DFT results

At the r²SCAN+rVV10 level, a C atom (in C9H24HfN3; bonded to 3 H and C; one of 3 alike) of the adsorbed product of the step N-H* + Hf(NEtMe)4 → N-Hf(NEtMe)3* + HNEtMe on (101)-oriented α-cristobalite SiO<sub>2</sub> with 4.9 × 10¹⁴ surface NH<sub>2</sub> groups/cm² (areal coverage of 0.61 per square nanometer) (remark: one of several forms of this termination; the surface is metastable, as it has a lower form; the product may have lower forms) shows a bonded C–H distance of 1.09 Å, a C-C bond distance of 1.52 Å and a height above the topmost non-hydrogen atom of the adsorbate-free surface of 1.4 Å.